Calculated properties

Q: What does harmonic transition-state theory on r²SCAN+rVV10//rev-vdW-DF2 give for AlCl3I(ads) → AlCl2I(ads) + Cl(ads) on Al/Cu-terminated θ-CuAl2(101) (remark: the same calculation in rev-vdW-DF2 missed its lab check on barriers)?
A: The 200 °C forward rate constant, log10(k/s⁻¹) is 12.5, the 300 °C forward rate constant, log10(k/s⁻¹) is 12.5, the 400 °C forward rate constant, log10(k/s⁻¹) is 12.4 and the log10(k_rev/s⁻¹) at 300 °C, per site at unit coverages is 5.8.

Q: What does DD-PBE0 on HSE06 geometries give for a Ru substitutional on Zr in monoclinic ZrO2 (space group P2_1/c, monoclinic) (charge -3, spin 1/2, about C1 symmetry, nucleus: O with 2 Zr at 1.92 to 2.00 Å, 2.89 Å from the atom with the most spin) (remark: this charge is never the stable one)?
A: The ¹⁷O isotropic hyperfine coupling constant is -1.95 MHz, the ¹⁷O dipolar hyperfine coupling T (A∥ = a_iso + 2T) is -0.63 MHz and the Voronoi spin population of the atom is 0.004 electrons.

Task: estimate the PBEsol on HSE06 geometries result for a Mo substitutional on Ti in tetragonal TiSrO3 (charge +1, spin 1/2, about C1 symmetry, nucleus: O with 1 Mo at 1.89 Å, 1 Ti at 2.10 Å and 2 Sr at 2.72 to 2.73 Å, 1.89 Å from the atom with the most spin) (remark: some of the distortion may be the host's own).
Answer: ¹⁷O isotropic hyperfine coupling constant 1.17 MHz, ¹⁷O dipolar hyperfine coupling T (A∥ = a_iso + 2T) -0.93 MHz, ¹⁷O quadrupolar coupling constant CQ -0.36 MHz and Voronoi spin population of the atom -0.008 electrons

Q: What does optB88-vdW//rev-vdW-DF2 give for Ru(Me-amd)2(CO)2 adsorbed on Ru(0001) precovered with 7.5 O per nm² (1.59 nm² cell, Me-amd: N,N'-dimethylacetamidinate) (remark: the same calculation in rev-vdW-DF2 missed its lab check on clean surfaces)?
A: The adsorption energy E_ads (negative = bound) is -3.46 eV and the adsorption energy relative to that on the clean surface (positive = destabilized) is 1.15 eV.

Task: estimate the CCSD(T)//ωB97X-D3(BJ) result for the bimolecular gas-phase insertion step SiHCl + ZrCl4 → Zr(SiHCl2)Cl3 (remark: the same calculation in ωB97M-V missed its lab check on transition metals' reaction enthalpies; the bond is only partly broken in the product).
Answer: H(products) − H(reactants) at 298 K -88.1 kJ/mol

Q: What does DFT (r2SCAN) give for an O atom (bonded to 3 Ga; 2.03 Å from the defect) at interstitial H (charge -1; as a hydroxyl; nearest metals In at 2.6 Å, In at 2.6 Å, Ga at 2.7 Å, In at 2.7 Å and Ga at 3.0 Å) in amorphous In-Ga-Zn oxide (In:Ga:Zn = 3:2:1) (remark: such values missed their lab check; a learned potential made the glass; it may ionize in a larger cell; metals trap two of the electrons, and in HSE06 such forms are almost never as stable as charge +1)?
A: The ¹⁷O quadrupole coupling C_Q (eQV_zz/h) is 4.90 MHz and the EFG asymmetry parameter η is 0.14.

Task: estimate the r²SCAN+rVV10 result for molybdenum (100) surface, bare before adsorption, with 5.1 × 10¹⁴ Br atoms/cm² adsorbed (surface area of 0.79 nm² per cell) (remark: r2SCAN+rVV10's magnetism here may be an artefact).
Answer: initial-state mean Bader charge of the surface molybdenum atoms that go on to bond 1 added Br -0.10 e, post-modification mean Bader charge of surface Mo bound to 1 added Br 0.16 e, dbb(Mo–Mo), mean over intact back bonds, before modification, surface Mo bonded to 1 added Br 2.713 Å and average length of the unbroken Mo–Mo back bonds after surface modification, for surface Mo atoms with 1 added Br attached 2.732 Å

Task: estimate the HSE06 + one-dimensional multiphonon theory result for S on N's site next to a vacancy of Ga in wurtzite GaN (space group P63mc) (net spin 2 μB at charge 0 and 1 μB at charge -1) (remark: from an extrapolated curve; other routes probably dominate; such values missed their lab check badly, and real capture can be far faster).
Answer: hole trapping cross-section at 300 K, direct multiphonon mechanism, trap charge -1 before capture 1.3e-18 cm², hole trapping cross-section at 150 K, direct multiphonon mechanism, trap charge -1 before capture 9.4e-19 cm², hole trapping cross-section at 450 K, direct multiphonon mechanism, trap charge -1 before capture 2.9e-18 cm², Cp (300 K, direct multiphonon capture, defect charge q = -1 before capture) 1.3e-11 cm³/s and apparent activation energy Eσ for hole capture at charge -1, from the cross-section near 300 K 0.04 eV

Task: estimate the ωB97M-V/C-PCM//B3LYP-D4 result for the reaction of H3O⁺(aq) with the SiO2 model cluster Si(OH)F2-OSiH3 that hydrolyzes the Si–O bond (no added explicit waters, c(etchant) = 1 mol dm⁻³, via an associative pathway) (remark: this method missed its lab check; the change with temperature is unreliable; with so few waters the barrier may be far off).
Answer: base-10 logarithm of the per-bond Eyring rate in s⁻¹ at 80 °C and an etchant concentration of 1 mol L⁻¹ -0.2 and base-10 logarithm of the per-bond Eyring rate in s⁻¹ at 160 °C and an etchant concentration of 1 mol L⁻¹ 1.1

Task: estimate the rev-vdW-DF2 result for Re at the coincidence interface of Mo(110) with two sheets of graphene (one solute atom per 1.12 nm², matched at 16:22 surface cells, rotated by 6.2°, graphene strained by -0.1% and -2.6%) (remark: not checked against measurements; an idealized interface, with no sites tried inside the graphene).
Answer: ΔE_seg for the most stable segregation site, bulk Mo substitutional reference (negative = attractive) -0.04 eV

Task: estimate the r²SCAN+rVV10 result for a wurtzite Al0.67Sc0.33N(0001) thin-film capacitor with its top and bottom Pt(111) electrodes shorted together (8 cation planes thick, ordered alloy (minority cations in zigzag chains), epitaxially strained fcc Pt, ideally abrupt interfaces, single polar domain, Ta as the top electrode's first atomic plane, P up, toward the top interface) (remark: the same calculation in HSE06 missed its lab check; an electrode reconstructed).
Answer: conduction-band offset from the electrode Fermi level (P away from the interface) 1.88 eV, φBn at the interface where P points from the film into the electrode 1.82 eV, hole injection barrier at the electrode from which the polarization points away 1.42 eV and p-type Schottky barrier with polarisation pointing towards the interface 1.48 eV

Q: What does HSE06-D3(BJ)//r²SCAN+rVV10 with a ωB97M-V cluster correction give for the etch step (*Ge)(*GeH)2GeBr + HBr(g) → (*GeH)2GeBr2 + *GeH (HBr breaking the Ge-Ge back bond) on Ge(110), with one H on each top Ge atom (1.36 nm² cell) (remark: r2SCAN+rVV10 missed its lab check on barriers)?
A: The intrinsic activation barrier (referenced to the adsorbed reactants) is 2.19 eV, the transition-state energy minus the sum of the isolated reactant energies is 1.97 eV and the Ea,rev is 2.18 eV.

Task: estimate the hybrid DFT (HSE06) result for interstitial Si in CuAu-ordered GaAlAs2 (space group P-4m2) (an ordered alloy) (remark: a lower state may be missing; a charge may not be stable; a further charge may be stable; this method missed its lab check).
Answer: lowest stable net charge -2 e

Q: What does transition-state theory with Eckart tunneling on PBE0-D3(BJ)//ωB97X-D3(BJ) give for the gas-phase ligand exchange Hf(N(CH3)2)4 + SiCl4 → Hf(N(CH3)2)3Cl + SiCl3N(CH3)2 (remark: not checked against measurements; a far lower saddle may exist; overstated, as the saddle lies below the reactants)?
A: The log10 of the high-pressure-limit rate constant (cm³ molecule⁻¹ s⁻¹) at 100 °C is -11.7, the log10 of the high-pressure-limit rate constant (cm³ molecule⁻¹ s⁻¹) at 200 °C is -12.8, the log10 of the high-pressure-limit rate constant (cm³ molecule⁻¹ s⁻¹) at 300 °C is -13.5 and the log10 of the high-pressure-limit rate constant (cm³ molecule⁻¹ s⁻¹) at 400 °C is -13.9.

Q: What does HSE06 ΔSCF give for an Al atom (bonded to 5 O at 1.82 to 2.05 Å; 2.2 Å from the defect's centre; 2.1 Å into the amorphous Al2O3 from the interface at the Ga face (0001) of GaN) at an O vacancy (charge 0; 1.1 Å into the amorphous Al2O3 from the interface at the Ga face (0001) of GaN) in a stack of Al2O3 on GaN(0001) (remark: atoms' shifts narrowly missed their lab check; one small model of the interface; the glass has partly ordered; the frozen core made Al's shifts 12% off in test molecules)?
A: The Al 2p core-electron binding energy shift (ΔCEBE), zeroed at the interior average of the amorphous Al2O3 film without the defect is 0.10 eV.

Task: estimate the DD-r²SCAN result for a Mg substitutional on Al in theta-Al2O3 (Al site in a shell of 6 O, mean radius 1.93 Å, charge states +1 and 0 with net moments of 2 μB and 1 μB respectively) (remark: from an extrapolated curve; such values missed their lab check).
Answer: Franck–Condon shift dFC in charge state +1, from the geometry of charge state 0 1.48 eV and SHR in charge state +1, from the geometry of charge state 0 24

Q: What does RPBE ΔSCF on r²SCAN+rVV10 geometries give for a Cl atom (bonded to Ta, and to Al of the surface; Cl-Ta 2.50 Å, Cl-surface Al 2.32 Å; one of 2 alike) of intact adsorbed TaCl5 on bare Al(111) (coverage 0.91 per nm²) (remark: not checked against measurements)?
A: The ΔEB(Cl 2p3/2) + Φ(adsorbate-free surface), relative to the average over 5 Cl bonded to Ta in gaseous TaCl5 is -2.83 eV.

Task: estimate the ωB97X-D3(BJ) result for the transition state of the gas-phase silylation Ni(CH2CHCH2)Cp + SiHCl3 → Ni(SiCl3)Cp + CH3CHCH2 (singlet-state reaction).
Answer: length of the breaking Ni–C bond 1.98 Å, Mayer bond order for the Ni-C bond being cleaved 0.85, length of the breaking H–Si bond 2.27 Å, Mayer bond order for the H-Si bond being cleaved 0.12, length of the developing nickel–silicon bond 2.16 Å and Ni–Si Mayer bond order (forming bond) 0.84

Task: estimate the r²SCAN+rVV10 result for a polar Pca2_1 HfO2(111) slab between the (0001) faces of two ruthenium electrodes shorted together (6 cation planes thick, hcp Ru strained to fit the film, abrupt single-domain model, polarization counted from cubic fluorite, with 1/2 O added and 1/2 H added for each outermost cation at its top interface, polarized away from the top interface) (remark: not checked against measurements).
Answer: zero-field out-of-plane polarisation of the structure at the film centre, referenced to the cubic fluorite phase 29.4 μC cm⁻², electric displacement D at the film center 28.8 μC cm⁻², perpendicular strain ε⊥ at the centre of the film, measured from bulk with the same in-plane lattice 0.0 % and average out-of-plane polar displacement of cations relative to anions in the bulk 0.17 Å

Task: estimate the rev-vdW-DF2 result for the band of the O-H stretch of hydrogen-bonded OH bonded to two Hf (the 3rd highest in wavenumber of 3 such; one mode per cell) at the reacting site after the step O-H* + TiCl4 → O-TiCl3* + HCl on hydroxylated monoclinic HfO2(-111) with terminal and bridging OH densities of 2.3 and 2.3 nm⁻² respectively (in-plane cell area of 1.3 nm²) (remark: such values missed their lab check in r2SCAN+rVV10; the product may have lower forms).
Answer: harmonic frequency 2895 cm⁻¹

Q: What does DFT (r2SCAN) give for Ca on Al's site next to a vacancy of N in wurtzite AlN (space group P63mc) (charge -2, atom: Al with 3 N at 1.92 to 1.98 Å, 1.9 Å from the defect) (remark: the vacancy's electrons may be shared out unevenly)?
A: The ground-state q_Bader(Al) is 1.19 e and the shift in the QTAIM atomic charge of Al from its value in the defect-free crystal is -1.21 e.

Task: estimate the DFT (r2SCAN) result for an O atom (bonded to 1 In and 2 Ga; 2.94 Å from the defect) at an O vacancy holding one H (charge +1; as H on metal; the missing O was bonded to 1 In and 2 Ga; nearest metals Ga at 1.6 Å, In at 2.1 Å, Ga at 2.1 Å, In at 3.5 Å and Ga at 3.7 Å) in amorphous indium-gallium oxide (1:1 In:Ga) (remark: such values missed their lab check; a learned potential made the glass).
Answer: ¹⁷O quadrupole coupling C_Q (eQV_zz/h) 4.35 MHz and EFG asymmetry parameter η 0.35

Q: What does r²SCAN+rVV10 give for polar orthorhombic (Pca21) Hf0.75Zr0.25O2 with Ba on 3.12% of the cation sites and compensating vacancies on 1.56% of the O sites (stress-free, one quasi-random Hf23Zr8BaO63 cell, uniform polarization reversal through the tetragonal structure)?
A: The average relative displacement of anions and cations on polarization reversal is 0.529 Å and the average effective charge carried by an anion during switching is -1.96 e.

Task: estimate the DFT (r2SCAN) result for a Zn atom (bonded to 3 O; to 4 O without the defect; 2.24 Å from the defect) at an O vacancy (charge 0; the missing O was bonded to 1 Ga and 2 Zn; nearest metals Ga at 1.5 Å, Zn at 1.7 Å, Zn at 2.2 Å, Zn at 3.1 Å and Zn at 3.2 Å) in amorphous InGaZnO_x (In/Ga/Zn molar ratio 1/1/4) (remark: not checked against measurements; a learned potential made the glass; with the core hole its sign may differ).
Answer: initial-state chemical shift of the Zn 1s binding energy from its mean in the defect-free film 0.84 eV and initial-state chemical shift of the Zn 1s XPS binding energy from the same atom's defect-free value 0.71 eV

Task: estimate the r²SCAN+rVV10 result for SiO2(101)-supported Sn_4 (α-cristobalite phase, 2.4 –OSiMe3 and 2.4 –OH per nm² of surface) (non-reacted adsorption configuration) (remark: this method missed its lab check; may include a change of the surface itself).
Answer: flat-lying to heaped or upright conversion energy -0.10 eV

Q: What does harmonic transition-state theory on RPBE//rev-vdW-DF2 give for Ni(CH2CHCH2)* + H* → Ni* + CH3CHCH2* on Ni(111) (remark: the saddle is only one stage's, and another may be higher; DFT didn't follow the whole path)?
A: The log10 of the forward rate constant in s⁻¹ at 200 °C, per site at unit coverages is 0.6, the log10 of the forward rate constant in s⁻¹ at 300 °C, per site at unit coverages is 2.7, the log10 of the forward rate constant in s⁻¹ at 400 °C, per site at unit coverages is 4.1 and the log10(k_rev/s⁻¹) at 300 °C, per site at unit coverages is 9.5.

Task: estimate the hybrid DFT (HSE06) result for a Cr substitutional on In in tetragonal AlInP2 (space group P-4m2, tetragonal) (remark: less sure for a partly filled d or f shell; a charge may not be stable; this method missed its lab check).
Answer: (-2/-1) CTL above the VBM 2.16 eV and (-2/-1) CTL below the CBM 0.11 eV

Q: What does ωB97X-D3(BJ) give for the gas-phase oxidative addition WCp2 + Cl2 → WCp2Cl2?
A: The reaction entropy change ΔS at 298 K and a pressure of 1 bar is -174.4 J/(mol K) and the ΣZPE(products) − ΣZPE(reactants) is 16.0 kJ/mol.

Q: What does HISS + one-dimensional multiphonon theory with HSE06 coupling give for a complex of substitutional Al and substitutional Al in diamond cubic Si (μ_tot(q = 0) = 0 μB, μ_tot(q = -1) = 1 μB) (remark: from an extrapolated curve; such values missed their lab check badly, and real capture can be far faster)?
A: The electron trapping cross-section at 300 K, direct multiphonon mechanism, trap charge 0 before capture is 3.4e-17 cm².

Task: estimate the hybrid DFT (HSE06) result for a complex of a Hf substitutional on In and an interstitial F atom in bixbyite In2O3 (space group Ia-3, cubic) (charge +1, spin 1/2, on the In site with 6 O at a mean 2.19 Å, about C1 symmetry, nucleus: O with 1 Hf at 2.15 Å and 3 In at 2.19 to 2.22 Å, 2.58 Å from the atom with the most spin) (remark: a lower, rearranged state exists).
Answer: site-projected net spin of p character (PAW sphere) 0.035 electrons

Q: What does harmonic transition-state theory on optB88-vdW//rev-vdW-DF2 give for the step HCOOH* → HCO* + OH* on the (111) surface of rhodium precovered with 1.9 (Cp) per nm² (in-plane cell area 1.57 nm²) (remark: the same calculation in rev-vdW-DF2 missed its lab check on clean surfaces' barriers)?
A: The log10(k_rev/s⁻¹) at 300 °C, per site at unit coverages is 8.6.

Task: estimate the PBEsol ΔSCF on r²SCAN+rVV10 geometries result for an O atom (bonded to H and C; donating an H bond to O) of intact adsorbed acetylacetone (enol) on bare In0.5Ga0.5As(110) (coverage 0.69 per nm²) (remark: its lab check passed, but had no case like this; the alloy is an ordered stand-in; less sure, as electrons probably drifted into a level that the hole pulls down).
Answer: O 1s core ionization energy (relative to the vacuum level of the surface with no adsorbate, calibrated using one experimental peak) 538.43 eV